Calculated properties

PBEsol predicts that Sn-doped polar orthorhombic Hf0.5Zr0.5O2 (Pca2₁) with Sn on 6.25% of cation sites ((111) film at 0% biaxial strain, one quasi-random Hf15Zr15Sn2O64 cell, uniform polarization reversal with the polar and spacer layers swapping roles) (remark: not checked against measurements; another path to the same state is lower) has a ferroelectric switching barrier of 70.3 meV per formula unit.
PBEsol predicts that polar orthorhombic (Pca21) Hf0.5Zr0.5O2 with Ti on 12.5% of the cation sites ((111) film at -2% biaxial strain, one quasi-random Hf14Zr14Ti4O64 cell, uniform polarization reversal through the tetragonal structure) (remark: not checked against measurements; the tetragonal structure is distorted) has a ferroelectric switching barrier of 38.9 meV per formula unit, an energy of the switched state relative to the initial state, with the dopant sites unchanged of -1.0 meV per formula unit and a switched charge density along c divided by two (Ps) of 59.6 μC/cm2.
LDA predicts that wurtzite GaN with Ca on 16.7% of the cation sites and Hf on 16.7% of the cation sites ((0001) film at +2% biaxial strain, one quasi-random Ga32Ca8Hf8N48 cell, lowest unconstrained path found for polarization reversal in 48 formula units) (remark: not checked against measurements) has a ferroelectric switching barrier of 60.4 meV per formula unit.
r2SCAN gives wurtzite ZnS containing 25 at.% magnesium relative to total cations (stress-free, one quasi-random Zn36Mg12S48 cell, uniform polarization reversal through the layered hexagonal structure) (remark: not checked against measurements) a ferroelectric switching barrier of 281.7 meV per formula unit and an energy of the switched state relative to the initial state, with the dopant sites unchanged of 0.1 meV per formula unit.
PBEsol gives o-HfO2 (Pca2₁, polar) with 3.12% of O sites vacant and uncompensated ((111) film at +2% biaxial strain, Hf32O62 cell, uniform polarization reversal through the tetragonal structure) (remark: not checked against measurements; the tetragonal structure is distorted) a ferroelectric switching barrier of 62.9 meV per formula unit, an energy of the switched state relative to the initial state, with the dopant sites unchanged of 2.0 meV per formula unit and a switched charge density along c divided by two (Ps) of 50.6 μC/cm2.
PBEsol gives magnesium- and tungsten-codoped wurtzite GaN, with 6.25% and 2.08% of cation sites occupied, respectively (stress-free, one quasi-random Ga44Mg3WN48 cell, uniform polarization reversal through the layered hexagonal structure) (remark: not checked against measurements) a ferroelectric switching barrier of 392.2 meV per formula unit, an energy of the switched state relative to the initial state, with the dopant sites unchanged of -3.0 meV per formula unit and a switched charge density along c divided by two (Ps) of 132.0 μC/cm2.
HSE06 on r2SCAN+rVV10 geometries predicts that wurtzite GaN with P on 4.17% of the anion sites (stress-free, Ga48P2N46 cell, uniform polarization reversal through the layered hexagonal structure) (remark: not checked against measurements) has a ferroelectric switching barrier of 509.4 meV per formula unit.
PBEsol predicts that o-ZrO2 (Pca2₁, polar) with 1.56% of O sites vacant and uncompensated ((001) film at +2% biaxial strain, Zr32O63 cell, uniform polarization reversal with the polar and spacer layers swapping roles) (remark: not checked against measurements) has a ferroelectric switching barrier of 27.1 meV per formula unit, an energy of the switched state relative to the initial state, with the dopant sites unchanged of 8.7 meV per formula unit and a switched charge density along c divided by two (Ps) of 47.6 μC/cm2.
PBEsol gives polar orthorhombic (Pca21) Hf0.5Zr0.5O2 with Ba on 3.12% of the cation sites and compensating vacancies on 1.56% of the O sites ((001) film at +2% biaxial strain, one quasi-random Zr16Hf15BaO63 cell, uniform polarization reversal through the tetragonal structure) (remark: not checked against measurements; the tetragonal structure is no minimum here, so the path may pass by others) a ferroelectric switching barrier of 46.0 meV per formula unit, an energy of the switched state relative to the initial state, with the dopant sites unchanged of 35.5 meV per formula unit and a switched charge density along c divided by two (Ps) of 41.5 μC/cm2.
r2SCAN+rVV10 predicts that polar orthorhombic (Pca21) ZrO2 with Ga on 6.25% of the cation sites and compensating vacancies on 1.56% of the O sites ((001) film at +1% biaxial strain, one quasi-random Zr30Ga2O63 cell, uniform polarization reversal with the polar and spacer layers swapping roles) (remark: not checked against measurements) has a ferroelectric switching barrier of 20.4 meV per formula unit, an energy of the switched state relative to the initial state, with the dopant sites unchanged of 16.5 meV per formula unit and a switched charge density along c divided by two (Ps) of 38.3 μC/cm2.
LDA predicts that strontium- and germanium-codoped wurtzite AlN, with 12.5% and 12.5% of cation sites occupied, respectively (stress-free, one quasi-random Al36Sr6Ge6N48 cell, lowest unconstrained path found for polarization reversal in 48 formula units) (remark: not checked against measurements) has a ferroelectric switching barrier of 67.2 meV per formula unit.
r2SCAN+rVV10 predicts that Ce-doped wurtzite ZnO with Ce on 4.17% of cation sites and charge-compensating vacancies on 4.17% of cation sites (stress-free, one quasi-random Zn44Ce2O48 cell, uniform polarization reversal through the layered hexagonal structure) (remark: not checked against measurements; includes an atom's hop to another site) has a ferroelectric switching barrier of 116.4 meV per formula unit, an energy of the switched state relative to the initial state, with the dopant sites unchanged of 10.4 meV per formula unit and a switched charge density along c divided by two (Ps) of 88.6 μC/cm2.